{"compound": "Al", "space_group": "Fm-3m, #225", "system": "interstitial I diffusion, at the energy minimum I displaces one Al atom and sits on its lattice site", "method": "RPBE on rescaled r2SCAN geometries", "remark": "not checked against measurements; the small cell strains the interstitial, raising its energy; the small cell strains the saddle, raising its energy; a lower path may have been missed; reaching this path from the most stable site may cost more", "migration barrier for 3D diffusion without ZPE correction [eV]": 0.85, "3D diffusion barrier with r2SCAN zero-point correction [eV]": 0.85}
{"compound": "C1 Nb1", "space_group": "Fm-3m, #225", "system": "interstitial N diffusion", "method": "PBEsol on rescaled r2SCAN geometries", "remark": "not checked against measurements; the barrier differs much at the rougher settings that chose the path", "migration barrier for 3D diffusion without ZPE correction [eV]": 1.07, "3D diffusion barrier with r2SCAN zero-point correction [eV]": 1.07}
{"compound": "WSi2", "space_group": "I4/mmm", "system": "He migration by the interstitial mechanism", "method": "RPBE on rescaled r2SCAN geometries", "remark": "not checked against measurements", "migration barrier for 3D diffusion without ZPE correction [eV]": 1.39, "3D diffusion barrier with r2SCAN zero-point correction [eV]": 1.37}
{"compound": "Al2 Au1", "space_group": "Fm-3m, #225", "system": "interstitial He diffusion, along the migration path, He displaces a host Al atom and occupies its site", "method": "r2SCAN+rVV10 on rescaled r2SCAN geometries", "remark": "not checked against measurements", "migration barrier for 3D diffusion without ZPE correction [eV]": 2.38, "3D diffusion barrier with r2SCAN zero-point correction [eV]": 2.35}